rev-vdW-DF2 predicts that SiHN(C(CH3)(NCH3))(CH3)* → SiN(C(CH3)(NCH3))(CH3)* + H* on the Si-terminated CoSi2(111) surface (remark: not checked against measurements) has a reaction energy E_rxn, non-interacting separate adsorbates of -0.38 eV.
r²SCAN+rVV10 gives AlCl3 adsorbed on bare α-Al2O3(1-102) (coverage 0.82 per nm², intact) (remark: not checked against measurements) an adsorption energy referenced to half a gas-phase Al2Cl6 molecule of -2.93 eV.
r²SCAN+rVV10 predicts that Pca2₁ Hf0.5Zr0.5O2 with 12.5% Ti on the cation sites ((111) film, biaxial strain ε = 0%, one quasi-random cation arrangement in a Hf14Zr14Ti4O64 cell) has a cell volume divided by the number of cation sites of 32.92 Å3, an avg. polar displacement of anions vs. ideal fluorite lattice sites of 0.276 Å and a σin-plane, mean (+ tensile, − compressive) of -0.2 GPa.
r²SCAN+rVV10 predicts that rutile RuO2 (remark: open d shells are described poorly without a U) has a ΔV/V relative to rev-vdW-DF2, relaxed cells of -1.7 %.
r²SCAN+rVV10 gives the reaction B-N + H2 → B-H + H-N of one molecule with one B-N bond in amorphous SiBCN with 8 at.% H (Si28B24N54C8H10 model) (representative site, bond length 1.49 Å, first shell of attacked B: 2 N + 1 C, first shell of leaving N: 1 B + 2 Si at 104° and 129° to the bond) (remark: barely checked against measurements; the glass is a bond-switching model; other bonds change too; this glass's gap and easiest reactions may be those of defects; probably about 0.2 eV too low, to judge by coupled cluster on molecules) a saddle-point energy (isolated molecule + pristine glass taken as zero) of 1.75 eV and an activation barrier ΔE‡ referenced to the molecule's most stable precursor state at the bond of 1.90 eV.
LDA on r²SCAN+rVV10 geometries predicts that a shorted capacitor of polar (Pca21) Hf0.5Zr0.5O2 (001) on Ti-ended TiN(111) and under W(110) (8 cation planes thick, ordered alloy, rock-salt TiN and bcc W strained to fit the film, abrupt single-domain model, polarization counted from cubic fluorite, polarized toward the top interface) (remark: not checked against measurements) has an E⊥ in the film (normal to the film plane, negative if opposing P) of 3.6 MV/cm.
LC-ωPBE-D3(BJ)/SMD//B3LYP-D4 predicts that the aqueous cleavage of the Si-N bond of Si(NH2)F2-NHSiH3 (a cluster model of silicon nitride) by OH⁻ (3 further explicit waters, etchant at 1 mol/L, associative path) (remark: this method missed its lab check) has a ΔGRC relative to isolated reactants (T = 25 °C) of 35.2 kJ/mol, a ΔG_TS1 referenced to the separate reactants (Si–O bond making and H transfer, T = 25 °C) of 50.4 kJ/mol, a ΔG(INT1, adduct) at 25 °C relative to separated reactants of -38.2 kJ/mol, a Gibbs free energy of the second transition state (H transfer) relative to the separated reactants at 25 °C of 7.8 kJ/mol, a ΔG(IM2) relative to isolated reactants (adduct, T = 25 °C) of 8.5 kJ/mol and a ΔG(isolated reactants → TS3) at 25 °C with Si-N bond breaking and H transfer in TS3 of 10.5 kJ/mol.
r²SCAN gives amorphous SiO2 with one added Cu atom (charge state +1, averaged over cells) (remark: a learned potential made the glass) an atoms-in-molecules charge of Cu at the migration TS of 0.79 e, a M_tot at the migration TS of 0 μ_B, a d_min(Cu–X), X = any atom, migration saddle point of 2.07 Å and an E_strain of the glass (transition state of migration) of 0.53 eV.
r²SCAN+rVV10//rev-vdW-DF2 predicts that the reaction NH3* → NH2* + H* on Ir(111) precovered with 1.2 (MeCp) per nm² (1.61 nm² cell) (remark: not checked against measurements) has a reaction energy E_rxn, non-interacting separate adsorbates of 0.31 eV.
PBE0-D3(BJ)/SMD//B3LYP-D4 gives the transformation of H2O plus Si(OH)(OSiH3)(NHSiH3)2 into SiH3(NH2) plus Si(OH)2(OSiH3)(NHSiH3) under aqueous conditions (undissociated solutes at 1 mol L⁻¹ in pure water, no explicit solvent molecules) (remark: checked against only a few measurements) a Gibbs free energy change for the reaction at 25 °C of -32.2 kJ/mol.
rev-vdW-DF2//r²SCAN+rVV10 predicts that the reaction Hf(NMe2)4 → Hf(NMe2)3* + NMe2* (Hf(NMe2)4 = tetrakis(dimethylamido)hafnium) at a full inhibitor layer of butanethiol (bound by BuSH → C4H9S* + ½ H2; 5.7 per nm²), less one molecule per cell, on bare Ru(0001) (1.57 nm² cell) (remark: not checked against measurements; from a constrained structure, not a true saddle) has a transition-state energy relative to the separated reactants of 4.87 eV, an activation energy from the adsorbed state of 5.48 eV and a ΔETS = ETS(with inhibitor) − ETS(without inhibitor), best site on each surface of 7.43 eV.
r²SCAN+rVV10 gives (Be, Hf)-codoped w-AlN with Be on 25% and Hf on 25% of cation sites (0 GPa, Al24Be12Hf12N48 quasirandom supercell, single configuration) a cell volume divided by the number of cation sites of 21.57 Å3, a lattice parameter ratio c/a of 1.502 and a mean wurtzite u value of 0.4007.
ωB97M-V//ωB97X-D3(BJ) gives the gas-phase ionizing electron–MoH2Cl4 collision yielding Cl + MoH2Cl3⁺ + 2e with the ion in a rearranged structure (remark: not checked against measurements; the neutral has a lower form) a thermochemical threshold at 0 K of 10.16 eV.
ωB97M-V//ωB97X-D3(BJ) predicts that the gas-phase dissociative electron attachment e⁻ + La(iPrCp)3 → La(iPrCp)2⁻ + iPrCp (remark: not checked against measurements; a ground state's spin is unsure; spin-contaminated) has a thermochemical threshold at 0 K of 4.11 eV.
r²SCAN gives charge-compensated wurtzite Al0.75Sc0.25N with 4.17% of the cation sites and 4.17% of the N sites vacant (0 GPa, Al34Sc12N46 quasirandom supercell, single configuration) an a-axis lattice parameter of 3.248 Å and a c-axis lattice constant of 4.956 Å.
DD-RSH-CAM predicts that C_{i} in ZnSe (remark: a lower state may be missing; this method missed its lab check) has a charge-state transition level (3+/2+) referenced to the VBM of 0.32 eV, a charge-state transition level (3+/2+) under the CBM of 2.76 eV, a charge-state transition level (2+/+) referenced to the VBM of 0.75 eV, a charge-state transition level (2+/+) under the CBM of 2.33 eV, a charge-state transition level (+/0) referenced to the VBM of 1.26 eV and a charge-state transition level (+/0) under the CBM of 1.82 eV.